Simulation summary

rutile germanium(IV) oxide, Ga(Ge)-Al(Ge) associate, charge 0, spin 1, about Cs symmetry, nucleus: Ge with 6 O at 1.83 to 1.95 Å, 1.95 Å from the atom with the most spin by HSE06 (remark: the isotropic part lacks core polarization) → smallest-magnitude principal value of the ⁷³Ge hyperfine tensor 4.13 MHz, ⁷³Ge hyperfine principal value A2 (ordered by magnitude) 4.34 MHz, ⁷³Ge A-tensor eigenvalue of largest magnitude 4.68 MHz
germanium-I, Cd(Ge), at the measured lattice, charge -1, spin 1/2, about Cs symmetry, nucleus: Ge with 3 Ge at 2.42 to 2.43 Å and 1 Cd at 2.58 Å, with the most spin by HSE06 (remark: probably depends on the cell's size; sensitive to the k-mesh; the isotropic part lacks core polarization) → smallest-magnitude principal value of the ⁷³Ge hyperfine tensor -18.1 MHz, ⁷³Ge hyperfine principal value A2 (ordered by magnitude) -18.4 MHz, ⁷³Ge A-tensor eigenvalue of largest magnitude -55.0 MHz
zinc-blende SiGe in F-43m, Sn on Ge's site next to a vacancy of Si, an ordered alloy, charge -1, spin 1/2, about Cs symmetry, nucleus: Ge with 3 Si at 2.40 to 2.46 Å and 1 Sn at 2.94 Å, 3.75 Å from the atom with the most spin by HSE06 (remark: sensitive to the k-mesh; rough, as it's sensitive to the k-mesh; the isotropic part lacks core polarization) → smallest-magnitude principal value of the ⁷³Ge hyperfine tensor 34.1 MHz, ⁷³Ge hyperfine principal value A2 (ordered by magnitude) 34.7 MHz, ⁷³Ge A-tensor eigenvalue of largest magnitude 39.6 MHz
hexagonal lanthanum sesquioxide in P-3m1, Ge(La)-Ge(La) associate, charge +1, spin 1/2, about C1 symmetry, nucleus: Ge with 3 O at 1.80 to 1.87 Å, part of the defect and with the most spin by HSE06 (remark: this charge is never the stable one; the isotropic part lacks core polarization) → smallest-magnitude principal value of the ⁷³Ge hyperfine tensor -596 MHz, ⁷³Ge hyperfine principal value A2 (ordered by magnitude) -597 MHz, ⁷³Ge A-tensor eigenvalue of largest magnitude -654 MHz